## trigonal Au2CuIn [P3m1]
BLYP results
density of states within about 0.4 eV of the Fermi level: 0.298 states/eV per atom